Formula & Symmetry & Theory & Field gradient Vzz (Ru) [×10²¹ V/m²] & Field gradient's asymmetry (Ru) & Quadrupole coupling size (Ru) [MHz] & Highest NQR line (Ru) [MHz] & Field gradient Vzz (Zn) [×10²¹ V/m²] & Field gradient's asymmetry (Zn) \\
\hline
La5Ru3Zn2 & I213 & r2SCAN & -16.2 & 0.60 & 180 & 50.8 & 8.10 & 0.00 \\